Computed values

Task: estimate the WC result for the Co4Pt5Zn (110) surface in No. 123 (film 3.8 angstroms in thickness) (remark: doubtful: it includes the strain energy of another functional's geometry).
Answer: surface energy γ 2.54 J/m^2

Task: estimate the GGA-PBEsol result for Ti2NAs in No. 160.
Answer: θD^el 643.4 K

Task: estimate the PET-OMat-S (machine-learned potential) result for Hf4Ni4Bi3Sb in No. 42 (remark: doubtful: it includes the strain energy of another functional's geometry).
Answer: heat of formation -0.39 eV/atom

Task: estimate the HISS result for a 2D sheet of Ti2VSe6 in No. 12 (layer number N = 1) (remark: doubtful: this k-mesh is coarse for a metal).
Answer: work function φ 6.31 eV

Task: estimate the PET-OMAD-S (machine-learned potential) result for SrZn2GaGe in No. 42.
Answer: atomic volume 19.5 Å^3/atom

Q: What does LDA give for Y4As3Te in No. 194?
A: The N(E) within ~0.4 eV of EF is 0.255 states/eV per atom.

Task: estimate the HSE result for the Ag2SnSe3 (010) surface in No. 36 (film 3.7 angstroms in thickness).
Answer: E_vac − E_VBM 5.77 eV

Q: What does GGA-PBEsol give for neutral V(Pd) (site 4 of 4) in ZrPd9Sb2 in No. 123 (24-atom host supercell, chemical potentials taken from the elemental phases)?
A: The formation energy E_f is 1.68 eV.

Q: What does MACE-MPA-0 (machine-learned potential) give for LiZnPO4 in No. 82?
A: The lowest Γ-point phonon frequency excluding acoustic modes (imaginary reported as negative) is 166.4 1/cm.

Task: estimate the HSE result for the Ca4N2BrI (11-20) surface in No. 166 (film 7.4 angstroms in thickness).
Answer: calculated lowest direct bandgap 2.030 eV

Q: What does r²SCAN give for a neutral Si vacancy in NpNi2Si2 in I4/mmm (40-atom cell)?
A: The N(E) within ~0.4 eV of EF is 0.879 states/eV per atom, the spin polarization near EF is -1.35 %, the total magnetic moment per cell is 1.978 Bohr magnetons and the maximum atom-resolved spin moment is 3.568 Bohr magnetons.

Task: estimate the optPBE-vdW result for a film, in (110) orientation, of La5ScZn4 (~8 Å thick, outermost Zn replaced by Cd).
Answer: N(E) within ~0.2 eV of EF 1.224 states/eV per atom